{"formula": "Ti3O", "sg": "P312", "case": "ε_biax = +1% in the (0001) plane", "xc": "PBEsol", "density of states within about 0.4 eV of the Fermi level [states/eV per atom]": 0.646, "energy relative to the unstrained cell [meV/atom]": 2.702, "mean in-plane stress, positive in tension [GPa]": 3.246}